DFT results

Ba2Au6GaSi (Fm-3m), 197Au Mössbauer spectrum; r2SCAN; Au quadrupole splitting -3.36 mm/s; Au-site Vzz -31.7 ×10²¹ V/m²; η of the EFG at Au 0.00
hexagonal Au3 Ir2 Ti3 (P-62m, #189), Mössbauer signal from 193Ir nuclei; r2SCAN; Ir quadrupole splitting 0.60 mm/s; Ir-site Vzz 3.91 ×10²¹ V/m²; η of the EFG at Ir 0.00
tetragonal Cu3 Ir1 Sn4 Sr2 (P-4m2, #115), Mössbauer signal from 193Ir nuclei; r2SCAN; Ir quadrupole splitting -0.48 mm/s; Ir-site Vzz -3.13 ×10²¹ V/m²; η of the EFG at Ir 0.00
hexagonal Al3 Ir2 Pd1 Zr3 (P-62m, #189), Mössbauer signal from 193Ir nuclei; r2SCAN; Ir quadrupole splitting 6.89 mm/s; Ir-site Vzz 44.7 ×10²¹ V/m²; η of the EFG at Ir 0.00
Mg6IrPd2 (P-3m1), 193Ir Mössbauer spectrum; r2SCAN; Ir quadrupole splitting 0.28 mm/s; Ir-site Vzz 1.82 ×10²¹ V/m²; η of the EFG at Ir 0.00
cubic Co1 Ir1 Ti1 Zn1 (F-43m, #216), Mössbauer signal from 193Ir nuclei; r2SCAN; Ir quadrupole splitting -0.27 mm/s; Ir-site Vzz -1.75 ×10²¹ V/m²; η of the EFG at Ir 0.00
orthorhombic In3 Ir1 Sr1 (Imma, #74), Mössbauer signal from 193Ir nuclei; r2SCAN; Ir quadrupole splitting -0.42 mm/s; Ir-site Vzz -2.69 ×10²¹ V/m²; η of the EFG at Ir 0.24
tetragonal Au2 Hf1 Pt5 (I4/mmm, #139), Mössbauer signal from 197Au nuclei; r2SCAN; Au quadrupole splitting 0.25 mm/s; Au-site Vzz 2.37 ×10²¹ V/m²; η of the EFG at Au 0.00
orthorhombic As1 Ir1 Mg1 (Pnma, #62), Mössbauer signal from 193Ir nuclei; r2SCAN; Ir quadrupole splitting 2.46 mm/s; Ir-site Vzz 14.5 ×10²¹ V/m²; η of the EFG at Ir 0.78
orthorhombic Au2 Ga1 Mg5 (Pbam, #55), Mössbauer signal from 197Au nuclei; r2SCAN; Au quadrupole splitting -0.69 mm/s; Au-site Vzz -5.88 ×10²¹ V/m²; η of the EFG at Au 0.79
tetragonal Bi1 Ca5 Ir2 (I4/mcm, #140), Mössbauer signal from 193Ir nuclei; r2SCAN; Ir quadrupole splitting 1.03 mm/s; Ir-site Vzz 6.18 ×10²¹ V/m²; η of the EFG at Ir 0.73
Hf2TaIr (P4/mmm), 193Ir Mössbauer spectrum; r2SCAN; Ir quadrupole splitting -2.91 mm/s; Ir-site Vzz -18.9 ×10²¹ V/m²; η of the EFG at Ir 0.00
monoclinic Au2 Bi2 Cs3 K1 (Pm, #6), Mössbauer signal from 197Au nuclei; r2SCAN+rVV10; Au quadrupole splitting -4.92 mm/s; Au-site Vzz -46.1 ×10²¹ V/m²; η of the EFG at Au 0.16
tetragonal Au2 Ba1 F12 (P-4m2, #115), Mössbauer signal from 197Au nuclei; r2SCAN+rVV10; Au quadrupole splitting -0.56 mm/s; Au-site Vzz -5.20 ×10²¹ V/m²; η of the EFG at Au 0.29
rhombohedral Hf6 Ir1 Sn1 (R-3, #148), Mössbauer signal from 193Ir nuclei; r2SCAN; Ir quadrupole splitting -1.81 mm/s; Ir-site Vzz -11.7 ×10²¹ V/m²; η of the EFG at Ir 0.00
orthorhombic Ag3 Au1 F8 (C222, #21), Mössbauer signal from 197Au nuclei; r2SCAN; Au quadrupole splitting -3.17 mm/s; Au-site Vzz -29.8 ×10²¹ V/m²; η of the EFG at Au 0.08
monoclinic Ir1 Rh2 Se6 (C2/m, #12), Mössbauer signal from 193Ir nuclei; r2SCAN; Ir quadrupole splitting 1.59 mm/s; Ir-site Vzz 9.91 ×10²¹ V/m²; η of the EFG at Ir 0.50
tetragonal Ge1 Ir2 La4 (I-42d, #122), Mössbauer signal from 193Ir nuclei; r2SCAN; Ir quadrupole splitting -4.85 mm/s; Ir-site Vzz -31.2 ×10²¹ V/m²; η of the EFG at Ir 0.23
orthorhombic Ca1 Ga2 In2 Ir1 (Pmma, #51), Mössbauer signal from 193Ir nuclei; r2SCAN; Ir quadrupole splitting 0.48 mm/s; Ir-site Vzz 3.08 ×10²¹ V/m²; η of the EFG at Ir 0.17
monoclinic Ag1 Al1 Ir1 La2 (P21/m, #11), Mössbauer signal from 193Ir nuclei; r2SCAN; Ir quadrupole splitting -5.16 mm/s; Ir-site Vzz -30.1 ×10²¹ V/m²; η of the EFG at Ir 0.84
orthorhombic Au1 Sc1 Se3 Sn1 (Pnma, #62), Mössbauer signal from 197Au nuclei; r2SCAN+rVV10; Au quadrupole splitting -4.30 mm/s; Au-site Vzz -40.5 ×10²¹ V/m²; η of the EFG at Au 0.07
tetragonal As4 Au1 Pt3 Sr2 (P-4m2, #115), Mössbauer signal from 197Au nuclei; r2SCAN; Au quadrupole splitting -0.30 mm/s; Au-site Vzz -2.87 ×10²¹ V/m²; η of the EFG at Au 0.00
orthorhombic Ir2 Mg1 O6 Pd1 (Cmmm, #65), Mössbauer signal from 193Ir nuclei; r2SCAN; Ir quadrupole splitting 1.93 mm/s; Ir-site Vzz 11.2 ×10²¹ V/m²; η of the EFG at Ir 0.88
tetragonal Au1 Sn3 Sr2 Zn4 (P-4m2, #115), Mössbauer signal from 197Au nuclei; r2SCAN; Au quadrupole splitting -0.81 mm/s; Au-site Vzz -7.66 ×10²¹ V/m²; η of the EFG at Au 0.00
tetragonal Al1 Co2 Ga1 Hf2 Ir2 (P-4m2, #115), Mössbauer signal from 193Ir nuclei; r2SCAN; Ir quadrupole splitting 0.23 mm/s; Ir-site Vzz 1.50 ×10²¹ V/m²; η of the EFG at Ir 0.08
rhombohedral As3 Au1 Sn4 (R3m, #160), Mössbauer signal from 197Au nuclei; r2SCAN+rVV10; Au quadrupole splitting -2.58 mm/s; Au-site Vzz -24.3 ×10²¹ V/m²; η of the EFG at Au 0.00
triclinic Au1 Cl6 Tl1 V1 (P1, #1), Mössbauer signal from 197Au nuclei; r2SCAN+rVV10; Au quadrupole splitting -3.91 mm/s; Au-site Vzz -36.3 ×10²¹ V/m²; η of the EFG at Au 0.30
Pt4Cu7Au (P-3m1), 197Au Mössbauer spectrum; r2SCAN; Au quadrupole splitting 1.00 mm/s; Au-site Vzz 9.40 ×10²¹ V/m²; η of the EFG at Au 0.00
monoclinic Au1 Ba4 I2 Ir1 (P2/m, #10), Mössbauer signal from 197Au nuclei; r2SCAN+rVV10; Au quadrupole splitting 1.40 mm/s; Au-site Vzz 12.0 ×10²¹ V/m²; η of the EFG at Au 0.78
rhombohedral Au2 Ir1 Sc4 Zn1 (R-3m, #166), Mössbauer signal from 193Ir nuclei; r2SCAN; Ir quadrupole splitting 0.81 mm/s; Ir-site Vzz 5.26 ×10²¹ V/m²; η of the EFG at Ir 0.00
orthorhombic Ir2 Mg2 Sn1 (Immm, #71), Mössbauer signal from 193Ir nuclei; r2SCAN; Ir quadrupole splitting -3.81 mm/s; Ir-site Vzz -24.4 ×10²¹ V/m²; η of the EFG at Ir 0.28
monoclinic Au1 S1 Se2 Y4 (P2/m, #10), Mössbauer signal from 197Au nuclei; r2SCAN; Au quadrupole splitting 3.14 mm/s; Au-site Vzz 27.2 ×10²¹ V/m²; η of the EFG at Au 0.75